{"compound": "BaAg2ThBr8", "space_group": "P-1, No. 2", "method": "r²SCAN+rVV10", "formation enthalpy [eV per atom]": -1.52}
{"compound": "TaNbIr2Sn2", "space_group": "Pm, No. 6", "method": "r2SCAN meta-GGA", "formation enthalpy [eV per atom]": -0.64}
{"compound": "Li3Ce3PuSe8", "space_group": "R-3m, No. 166", "method": "r²SCAN+rVV10", "formation enthalpy [eV per atom]": -1.83}
{"compound": "Cs2CdTe2", "space_group": "Ibam, No. 72", "method": "r²SCAN+rVV10", "formation enthalpy [eV per atom]": -1.09}
{"compound": "C9H9NO3S", "space_group": "P-1, No. 2", "method": "r²SCAN+rVV10", "formation enthalpy [eV per atom]": -0.24}
{"compound": "BaYAu", "space_group": "P4/nmm, No. 129", "method": "r2SCAN meta-GGA", "formation enthalpy [eV per atom]": -0.58}
{"compound": "Ca5Ir19P12", "space_group": "P-62m, No. 189", "method": "r2SCAN meta-GGA", "formation enthalpy [eV per atom]": -0.80}
{"compound": "CsKAuF6", "space_group": "Cm", "method": "r2SCAN meta-GGA", "formation enthalpy [eV per atom]": -2.05}
{"compound": "MgCu4Ga", "space_group": "F-43m", "method": "r2SCAN meta-GGA", "formation enthalpy [eV per atom]": -0.09}
{"compound": "samarium scandate (SmScO3)", "space_group": "Pnma, No. 62", "method": "r2SCAN meta-GGA", "formation enthalpy [eV per atom]": -3.83}
{"compound": "Ca2LaGeN", "space_group": "P4/mmm, No. 123", "method": "r2SCAN meta-GGA", "formation enthalpy [eV per atom]": -1.07}
{"compound": "La2IrGe3", "space_group": "P6/mmm, No. 191", "method": "r2SCAN meta-GGA", "formation enthalpy [eV per atom]": -0.94}
{"compound": "Y3Fe2", "space_group": "P4/mbm", "method": "r2SCAN meta-GGA", "formation enthalpy [eV per atom]": 0.15}
{"compound": "Mg3RhPd2", "space_group": "P4/mmm, No. 123", "method": "r2SCAN meta-GGA", "formation enthalpy [eV per atom]": -0.67}
{"compound": "Hf2ON2", "space_group": "Cc, No. 9", "method": "r2SCAN meta-GGA", "formation enthalpy [eV per atom]": -2.40}
{"compound": "V2RuIr5", "space_group": "Pbam, No. 55", "method": "r2SCAN meta-GGA", "formation enthalpy [eV per atom]": -0.48}
{"compound": "Cu3ZrTe4", "space_group": "P-43m, No. 215", "method": "r²SCAN+rVV10", "formation enthalpy [eV per atom]": -0.40}
{"compound": "CsRbMoSe4", "space_group": "P21/m, No. 11", "method": "r²SCAN+rVV10", "formation enthalpy [eV per atom]": -1.01}
{"compound": "BaFeZnGa2", "space_group": "P4/mmm", "method": "r2SCAN meta-GGA", "formation enthalpy [eV per atom]": -0.25}
{"compound": "Rb3LiU2S6", "space_group": "C2/m, No. 12", "method": "r²SCAN+rVV10", "formation enthalpy [eV per atom]": -1.70}
{"compound": "SrPt2Au3", "space_group": "P6/mmm, No. 191", "method": "r2SCAN meta-GGA", "formation enthalpy [eV per atom]": -0.48}
{"compound": "AgAlSnSe4", "space_group": "Imma", "method": "r2SCAN meta-GGA", "formation enthalpy [eV per atom]": -0.57}
{"compound": "Gd3Mg2Au3Al", "space_group": "Amm2, No. 38", "method": "r2SCAN meta-GGA", "formation enthalpy [eV per atom]": -0.74}
{"compound": "Y12Co6Sb", "space_group": "Im-3, No. 204", "method": "r2SCAN meta-GGA", "formation enthalpy [eV per atom]": -0.22}
{"compound": "Fe3V(PO4)6", "space_group": "R3", "method": "r²SCAN+U", "formation enthalpy [eV per atom]": -2.02}
{"compound": "NiIr5", "space_group": "Amm2, No. 38", "method": "r2SCAN meta-GGA", "formation enthalpy [eV per atom]": 0.08}
{"compound": "BaPdCl5", "space_group": "Immm, No. 71", "method": "r²SCAN+rVV10", "formation enthalpy [eV per atom]": -1.67}
{"compound": "Co2NbGa", "space_group": "P63/mmc", "method": "r2SCAN meta-GGA", "formation enthalpy [eV per atom]": -0.22}
{"compound": "HfZr4Cu", "space_group": "P4/mmm", "method": "r2SCAN meta-GGA", "formation enthalpy [eV per atom]": -0.02}
{"compound": "K2SrUCl8", "space_group": "P2/m, No. 10", "method": "r²SCAN+U", "formation enthalpy [eV per atom]": -2.30}
{"compound": "NbSn", "space_group": "P213", "method": "r2SCAN meta-GGA", "formation enthalpy [eV per atom]": -0.11}
{"compound": "V6Ni7", "space_group": "R-3m, No. 166", "method": "r2SCAN meta-GGA", "formation enthalpy [eV per atom]": -0.17}